| Formula | Symmetry | Case | Method | Remark | Result |
|---|---|---|---|---|---|
| Hf3Ru4Al | R-3m, No. 166 | neutral Al antisite on the Hf site (AlHf) (14-fold site), 32 atoms per supercell | r²SCAN | - | density of states within about 0.4 eV of the Fermi level 0.442 states/eV per atom |
| La6IrCo | R-3, No. 148 | (10-10) surface, d_slab = 5.9 Å | PET-OMat-S (machine-learned potential) | - | surface energy 0.38 J/m2 |
| ZrSHCl | R3m, No. 160 | - | rev-vdW-DF2 | without LO-TO splitting | top optical phonon 1358 cm-1 |
| W4Ni9 | R-3m, No. 166 | (10-11) surface, d_slab = 7.9 Å | r²SCAN | - | mean distance to the nearest neighbour 2.390 Å; distance between the film's outermost nuclei 7.295 Å; shortest distance between two atoms 2.272 Å |
| Ti4Ru5Ge | P4/mmm | (101) surface, 9.0 Å film | HISS | doubtful: it includes the strain energy of another functional's geometry | surface energy 3.26 J/m2 |
| Ni6Sn7Bi | Pm | - | HSE | - | density of states within about 0.4 eV of the Fermi level 0.310 states/eV per atom |
| TaNbSi2P2 | P4mm | As substituting for P (next to 4 Nb, 4 P and 1 Ta), 1 in 16 | HSE | - | density of states within about 0.4 eV of the Fermi level 0.187 states/eV per atom |
| Pb2SnSe3 | Cmmm, No. 65 | (010) surface, d_slab = 9.1 Å | r2SCAN+rVV10 | - | electron affinity 3.81 eV |
| MoNi3 | P63/mmc, No. 194 | (10-10) surface, d_slab = 13.0 Å | GGA-PBEsol | - | density of states within about 0.2 eV of the Fermi level 0.945 states/eV per atom |
| Mn4CrO8 | C2/m | - | r²SCAN | not the ground state | density of states within about 0.4 eV of the Fermi level 0.186 states/eV per atom; spin polarisation near the Fermi level 13.37 %; largest spin moment on one atom 4.241 μB |
| NiIn2SnO6 | R3 | neutral In interstitial, 40-atom cell | PBEsol+DMFT | - | largest lasting moment of a d shell in the paramagnet 1.907 μB; largest instantaneous moment of a d shell 1.941 μB |
| Ni6SnSe2 | I4mm | (100) surface, 5.5 Å film | r²SCAN | - | density of states within about 0.2 eV of the Fermi level 0.799 states/eV per atom |
| cubic BaNbO3 | - | Ge on the Nb site (GeNb), with 25% germanium | HSE | - | density of states within about 0.4 eV of the Fermi level 0.263 states/eV per atom |
| MoN | P31c, No. 159 | Pt on the Mo site (PtMo) (site 1 of 2), 1/24 substitution | r2SCAN+SOC | doubtful: it includes the strain energy of another functional's geometry | substitution energy 4.14 eV |
| In6Ga2P2As5Te | P3m1, No. 156 | distant pair | r²SCAN | doubtful | interaction energy of the pair (negative for attraction) 0.275 eV |
| Ca2LuSbO6 | R-3, No. 148 | neutral Ca vacancy (VCa), 40 atoms per supercell | r²SCAN | - | net spin moment of the cell 2 μB; largest spin moment on one atom 0.275 μB |